[r2SCAN with HSE06 band edges] AgCuHgSiSe4 in I-4, #82, nitrogen atom occupying a selenium lattice site (N_{Se}), growth conditions most conducive to defect formation: charge-state +1 formation energy (E_F at the VB maximum) = 3.85 eV, charge-state 0 formation energy (E_F at the VB maximum) = 3.63 eV, charge-state -1 formation energy (E_F at the VB maximum) = 3.68 eV